DFT results

With PBEsol, we obtain for the (100) Nb₅V₂ surface (C2/m) (9.3 Å film) a mean nearest-neighbor separation of 2.545 Å, a film thickness (nucleus to nucleus) of 7.959 Å and a shortest interatomic contact of 2.369 Å. With PBE, we obtain for the (111) L12 Fe₃Pd surface (6.5 Å film) a mean nearest-neighbor separation of 2.595 Å, a film thickness (nucleus to nucleus) of 4.391 Å and a shortest interatomic contact of 2.579 Å. With PBE, we obtain for the (010) InGaAs₂ surface (Cm) (6.3 Å film) a mean nearest-neighbor separation of 2.538 Å, a film thickness (nucleus to nucleus) of 4.823 Å and a shortest interatomic contact of 2.468 Å. Calculations on a sheet of SnGeSSe3 (Pm) (1 layer) with r²SCAN+D3(BJ) yield a mean nearest-neighbor separation of 2.541 Å, a vertical height h between the lowest and highest atoms of 3.136 Å, an a-axis lattice constant of 3.666 Å and a lattice constant b of 6.354 Å. Calculations on a (11-20)-cut slab of MgZnSe₂ (about 8 Å thick, with Te for the outermost Se) with PBEsol yield a mean nearest-neighbor separation of 2.462 Å, a vertical height h between the lowest and highest atoms of 7.281 Å and a distance from a substituent to the closest unsubstituted atom of the slab of 2.552 Å. With r²SCAN+D3(BJ), we obtain for an atomically thin sheet of Hf₃ZrSe₈ (C2/m) (2 layers) a mean nearest-neighbor separation of 2.666 Å, a vertical height h between the lowest and highest atoms of 9.332 Å and a mean interlayer spacing ⟨d⟩ of 6.215 Å. Calculations on the (010) TaWMo₂ surface (Cmm2) (9.1 Å film) with PBE yield a mean nearest-neighbor separation of 2.717 Å, a film thickness (nucleus to nucleus) of 6.965 Å and a shortest interatomic contact of 2.686 Å. Calculations on the (010) SrCa₃O₄ surface (C2/m) (6.9 Å film) with PBEsol yield a mean nearest-neighbor separation of 2.233 Å, a film thickness (nucleus to nucleus) of 5.320 Å and a shortest interatomic contact of 2.201 Å. Calculations on a (10-11)-cut slab of Te (about 15 Å thick, with S for the outermost Te) with PBEsol yield a mean nearest-neighbor separation of 2.710 Å, a vertical height h between the lowest and highest atoms of 14.89 Å and a distance from a substituent to the closest unsubstituted atom of the slab of 2.250 Å. Calculations on the (11-20) PtCu₂ surface (P-3m1) (5.4 Å film) with PBE yield a mean nearest-neighbor separation of 2.506 Å, a film thickness (nucleus to nucleus) of 4.041 Å and a shortest interatomic contact of 2.460 Å. With r2SCAN, we obtain for the (100) surface of Nb2CN (Imm2) (7.4 Å film) a mean nearest-neighbor separation of 2.134 Å, a film thickness (nucleus to nucleus) of 5.784 Å and a shortest interatomic contact of 2.008 Å. Calculations on the (001) rocksalt NbC surface (13.4 Å film) with PBE yield a mean nearest-neighbor separation of 2.181 Å, a film thickness (nucleus to nucleus) of 11.28 Å and a shortest interatomic contact of 2.073 Å.